First-principles data

According to optB86b-vdW, the (010) facet of MgCd2STe2 (space group Imm2) (slab thickness = 19.9 Å) has an ionization potential (IP) of 5.57 eV.
According to HSEsol, the (100) facet of Ca2Pb (space group Pnma) (slab thickness = 14.7 Å) has an ionization potential (IP) of 2.85 eV.
According to WC, the (11-20) facet of ordered Hg0.5Mg0.5Te (space group R3m) (slab thickness = 6.9 Å) has an ionization potential (IP) of 5.29 eV.
According to rev-vdW-DF2, a two-dimensional structure of Sb2STe2 (space group P2/m) (1 layer thick) has an ionization potential (IP) of 5.38 eV.
At the optPBE-vdW level, the (010) facet of Ba2AlSiP (space group P21/m) (slab thickness = 17.3 Å) shows an ionization potential (IP) of 3.14 eV.
At the LDA+U level, the (010) surface of MgCdZnS3 (space group Imm2) (7.9 Å film) shows an ionization potential (IP) of 6.32 eV.
According to DFT-PBEsol, the (010) facet of Ga4AlP3Sb2 (space group Cm) (slab thickness = 8.1 Å) has an ionization potential (IP) of 5.04 eV.
According to vdW-DF3-opt2, the (001) facet of ordered Ga0.5Al0.5Cl2 (space group P21/c) (slab thickness = 4.7 Å) has an ionization potential (IP) of 7.19 eV.
According to vdW-DF3-opt2, the (001) surface of Y2Te3 (space group Fddd) (12.9 Å film) has an ionization potential (IP) of 5.20 eV.
At the DFT-PBEsol level, the (100) facet of Mg2AgGaS4 (space group I-42m) (slab thickness = 11.4 Å) shows an ionization potential (IP) of 6.29 eV.
According to DFT (r2SCAN), the (100) facet of monoclinic HfO2 (space group P21/c) (slab thickness = 10.0 Å) has an ionization potential (IP) of 7.54 eV.
According to hybrid DFT (HSE06), the (110) surface of SrPdTe (space group I41md) (9.4 Å film) has an ionization potential (IP) of 4.04 eV.
According to N12, the (11-20) facet of In4N3As (space group P3m1) (slab thickness = 3.7 Å) has an ionization potential (IP) of 5.02 eV.
According to hybrid DFT (HSE06), the (010) surface of CsOsNO3 (space group Pnma) (10.9 Å film) has an ionization potential (IP) of 7.84 eV.
At the PBEsol+D3(BJ) level, the (001) facet of Rb2SrSnTe4 (space group I-42m) (slab thickness = 8.0 Å) shows an ionization potential (IP) of 5.21 eV.
At the HISS level, the (001) facet of ScBiO3 (space group P21/c) (slab thickness = 11.3 Å) shows an ionization potential (IP) of 6.55 eV.
At the rVV10 level, a two-dimensional structure of Cu2CrS4 (space group I-42m) (1 layer thick) shows an ionization potential (IP) of 5.51 eV.
At the DFT-PBEsol level, the (110) facet of Cu2HgGeS2Se2 (space group Fmm2) (slab thickness = 5.6 Å) shows an ionization potential (IP) of 5.70 eV.
According to r2SCAN+D3(BJ), a sheet of Hf2ZrTiS8 (space group Pm) (2 layers) has an ionization potential (IP) of 6.55 eV.
At the hybrid DFT (HSE06) level, the (11-20) facet of LiLuTe2 (space group P-3m1) (slab thickness = 8.4 Å) shows an ionization potential (IP) of 5.83 eV.
According to HSE12s, the (0001) facet of LaLuO3 (space group R-3) (slab thickness = 10.2 Å) has an ionization potential (IP) of 3.63 eV.
According to DFT-PBEsol, the (100) facet of ScZrTaO6 (space group P42nm) (slab thickness = 7.2 Å) has an ionization potential (IP) of 7.61 eV.
At the HISS level, a (11-20)-oriented slab of RbScS2 (approx. thickness 10 Å, Cs instead of the outermost Rb) shows an ionization potential (IP) of 4.90 eV.
According to DFT (r2SCAN), the (100) facet of Cs2AgCuBr6 (space group I4/mmm) (slab thickness = 14.8 Å) has an ionization potential (IP) of 6.33 eV.